First-principles data

Compound & Space group & Theory & Formation enthalpy [eV per atom] \\
\hline
orthorhombic LuGeNO2 & Imma & BEEF-vdW & -1.69 \\